First-principles data

At the hybrid DFT (HSE06) level, a •N≡Si2Al dangling bond with an added H, near the interface of Si₃N₄ on polar-face Al₀.₂₅Ga₀.₇₅N (1.1 Å into the amorphous Si3N4 from interface 1, the metal face, (0001), of Al0.25Ga0.75N against Si3N4) (remark: one site in one model; the carrier is trapped on other atoms nearby; a lower structure may be missing; not checked against measurements) shows a H passivation (binding) energy vs. interstitial H at 5.7 Å depth in amorphous Si₃N₄, EF − EV = 0 in Al₀.₂₅Ga₀.₇₅N, positive if bound of 0.00 eV.